According to MS2, AgAuPb8 (C222) (remark: doubtful: it includes the strain energy of another functional's geometry) has an enthalpy of mixing ΔH_mix from the Ccce end members AuPb4 and AgPb4 of 0.131 meV atom⁻¹.